BaHPPd2 [P4mm] by a learned potential, which relaxed it where DFT didn't → MLIP-relaxed volume 18.39 Å3/atom, E_form (relaxed and evaluated with an ML potential) -0.536 eV/atom, energy above hull (E_hull) from relaxation with only a machine learning interatomic potential 209 meV/atom
H6Mg2Pt [Fm-3m] by the learned potential PET-MAD, at its own relaxed structure and not DFT's → MLIP-relaxed volume 8.59 Å3/atom, E_form (relaxed and evaluated with an ML potential) -0.090 eV/atom, energy above hull (E_hull) from relaxation with only a machine learning interatomic potential 206 meV/atom
As4Ca3Y5 [R-3m] by a learned potential, which relaxed it where DFT didn't → MLIP-relaxed volume 30.40 Å3/atom, E_form (relaxed and evaluated with an ML potential) -1.131 eV/atom, energy above hull (E_hull) from relaxation with only a machine learning interatomic potential 53 meV/atom
H2NbRhTi [P4/nmm] by a learned potential, which relaxed it where DFT didn't → MLIP-relaxed volume 10.41 Å3/atom, E_form (relaxed and evaluated with an ML potential) -0.445 eV/atom, energy above hull (E_hull) from relaxation with only a machine learning interatomic potential 35 meV/atom
Lu2NiPb6 [Fm-3m] by a learned potential, which relaxed it where DFT didn't → MLIP-relaxed volume 26.33 Å3/atom, E_form (relaxed and evaluated with an ML potential) -0.044 eV/atom, energy above hull (E_hull) from relaxation with only a machine learning interatomic potential 245 meV/atom
AsSe5Ti3 [P31m] by a learned potential, which relaxed it where DFT didn't → MLIP-relaxed volume 20.68 Å3/atom, E_form (relaxed and evaluated with an ML potential) -1.029 eV/atom, energy above hull (E_hull) from relaxation with only a machine learning interatomic potential 112 meV/atom
Ba2PdSi [Amm2] by a learned potential, which relaxed it where DFT didn't → MLIP-relaxed volume 30.90 Å3/atom, E_form (relaxed and evaluated with an ML potential) -0.538 eV/atom, energy above hull (E_hull) from relaxation with only a machine learning interatomic potential 50 meV/atom
KPbCoO4 [P2/c] by a learned potential, which relaxed it where DFT didn't → MLIP-relaxed volume 14.63 Å3/atom, E_form (relaxed and evaluated with an ML potential) -1.288 eV/atom, energy above hull (E_hull) from relaxation with only a machine learning interatomic potential 43 meV/atom
RhPdGa [Pnma] by a learned potential, which relaxed it where DFT didn't → MLIP-relaxed volume 13.91 Å3/atom, E_form (relaxed and evaluated with an ML potential) -0.604 eV/atom, energy above hull (E_hull) from relaxation with only a machine learning interatomic potential 17 meV/atom
CuZr [Pm-3m] by a learned potential, which relaxed it where DFT didn't → MLIP-relaxed volume 17.11 Å3/atom, E_form (relaxed and evaluated with an ML potential) -0.081 eV/atom, energy above hull (E_hull) from relaxation with only a machine learning interatomic potential 54 meV/atom
Ag2ILa2 [P6_3/mmc] by a learned potential, which relaxed it where DFT didn't → MLIP-relaxed volume 29.33 Å3/atom, E_form (relaxed and evaluated with an ML potential) -0.571 eV/atom, energy above hull (E_hull) from relaxation with only a machine learning interatomic potential 92 meV/atom
BiCaO3 [R-3] by the learned potential PET-MAD, at its own relaxed structure and not DFT's → MLIP-relaxed volume 14.96 Å3/atom, E_form (relaxed and evaluated with an ML potential) -1.976 eV/atom, energy above hull (E_hull) from relaxation with only a machine learning interatomic potential 40 meV/atom
AgLaS [P4/nmm] by the learned potential PET-MAD, at its own relaxed structure and not DFT's → MLIP-relaxed volume 24.59 Å3/atom, E_form (relaxed and evaluated with an ML potential) -1.437 eV/atom, energy above hull (E_hull) from relaxation with only a machine learning interatomic potential 175 meV/atom
LaLu5Pd4 [P4/mmm] by a learned potential, which relaxed it where DFT didn't → MLIP-relaxed volume 22.30 Å3/atom, E_form (relaxed and evaluated with an ML potential) -0.762 eV/atom, energy above hull (E_hull) from relaxation with only a machine learning interatomic potential 23 meV/atom
TeTi3 [Pm-3m] by a learned potential, which relaxed it where DFT didn't → MLIP-relaxed volume 17.48 Å3/atom, E_form (relaxed and evaluated with an ML potential) -0.309 eV/atom, energy above hull (E_hull) from relaxation with only a machine learning interatomic potential 118 meV/atom
H2NbP2Sc2 [R-3m] by a learned potential, which relaxed it where DFT didn't → MLIP-relaxed volume 13.60 Å3/atom, E_form (relaxed and evaluated with an ML potential) -0.979 eV/atom, energy above hull (E_hull) from relaxation with only a machine learning interatomic potential 111 meV/atom
AgPSb3Sn5 [R3m] by a learned potential, which relaxed it where DFT didn't → MLIP-relaxed volume 25.67 Å3/atom, E_form (relaxed and evaluated with an ML potential) 0.024 eV/atom, energy above hull (E_hull) from relaxation with only a machine learning interatomic potential 63 meV/atom
Ga2Mg [Fd-3m] by a learned potential, which relaxed it where DFT didn't → MLIP-relaxed volume 18.96 Å3/atom, E_form (relaxed and evaluated with an ML potential) -0.049 eV/atom, energy above hull (E_hull) from relaxation with only a machine learning interatomic potential 77 meV/atom
GeMg4Ni2Zn [I4/mcm] by a learned potential, which relaxed it where DFT didn't → MLIP-relaxed volume 17.03 Å3/atom, E_form (relaxed and evaluated with an ML potential) -0.186 eV/atom, energy above hull (E_hull) from relaxation with only a machine learning interatomic potential 89 meV/atom
BGe2Nb6 [P-62m] by a learned potential, which relaxed it where DFT didn't → MLIP-relaxed volume 15.83 Å3/atom, E_form (relaxed and evaluated with an ML potential) -0.472 eV/atom, energy above hull (E_hull) from relaxation with only a machine learning interatomic potential 82 meV/atom
Tl8Te7 [I4/m] by the learned potential PET-MAD, at its own relaxed structure and not DFT's → MLIP-relaxed volume 35.09 Å3/atom, E_form (relaxed and evaluated with an ML potential) -0.293 eV/atom, energy above hull (E_hull) from relaxation with only a machine learning interatomic potential 46 meV/atom
BiNi3S3 [C2] by a learned potential, which relaxed it where DFT didn't → MLIP-relaxed volume 17.29 Å3/atom, E_form (relaxed and evaluated with an ML potential) -0.343 eV/atom, energy above hull (E_hull) from relaxation with only a machine learning interatomic potential 62 meV/atom
AlRu2Y2 [P4/mbm] by a learned potential, which relaxed it where DFT didn't → MLIP-relaxed volume 19.68 Å3/atom, E_form (relaxed and evaluated with an ML potential) -0.433 eV/atom, energy above hull (E_hull) from relaxation with only a machine learning interatomic potential 59 meV/atom
Be3Ni2Ti [P6/mmm] by a learned potential, which relaxed it where DFT didn't → MLIP-relaxed volume 10.36 Å3/atom, E_form (relaxed and evaluated with an ML potential) -0.362 eV/atom, energy above hull (E_hull) from relaxation with only a machine learning interatomic potential 50 meV/atom
Ba6Ga [P4/mmm] by a learned potential, which relaxed it where DFT didn't → MLIP-relaxed volume 53.53 Å3/atom, E_form (relaxed and evaluated with an ML potential) -0.076 eV/atom, energy above hull (E_hull) from relaxation with only a machine learning interatomic potential 51 meV/atom
H2NbP2Ti2 [R-3m] by a learned potential, which relaxed it where DFT didn't → MLIP-relaxed volume 11.88 Å3/atom, E_form (relaxed and evaluated with an ML potential) -0.830 eV/atom, energy above hull (E_hull) from relaxation with only a machine learning interatomic potential 41 meV/atom
S4Sc3Zr2 [P-3m1] by a learned potential, which relaxed it where DFT didn't → MLIP-relaxed volume 18.11 Å3/atom, E_form (relaxed and evaluated with an ML potential) -1.782 eV/atom, energy above hull (E_hull) from relaxation with only a machine learning interatomic potential 31 meV/atom
KPdSb [P6_3/mmc] by a learned potential, which relaxed it where DFT didn't → MLIP-relaxed volume 29.62 Å3/atom, E_form (relaxed and evaluated with an ML potential) -0.324 eV/atom, energy above hull (E_hull) from relaxation with only a machine learning interatomic potential 232 meV/atom
HfNTi [Cmmm] by a learned potential, which relaxed it where DFT didn't → MLIP-relaxed volume 13.77 Å3/atom, E_form (relaxed and evaluated with an ML potential) -1.320 eV/atom, energy above hull (E_hull) from relaxation with only a machine learning interatomic potential 20 meV/atom
I3La4Si2Te [Pm] by a learned potential, which relaxed it where DFT didn't → MLIP-relaxed volume 32.24 Å3/atom, E_form (relaxed and evaluated with an ML potential) -1.384 eV/atom, energy above hull (E_hull) from relaxation with only a machine learning interatomic potential 41 meV/atom
K2Te3Zr [Cmc2_1] by the learned potential PET-MAD, at its own relaxed structure and not DFT's → MLIP-relaxed volume 40.41 Å3/atom, E_form (relaxed and evaluated with an ML potential) -1.235 eV/atom, energy above hull (E_hull) from relaxation with only a machine learning interatomic potential 7 meV/atom
As3Mg4Rh8 [Pm-3m] by a learned potential, which relaxed it where DFT didn't → MLIP-relaxed volume 14.36 Å3/atom, E_form (relaxed and evaluated with an ML potential) -0.399 eV/atom, energy above hull (E_hull) from relaxation with only a machine learning interatomic potential 177 meV/atom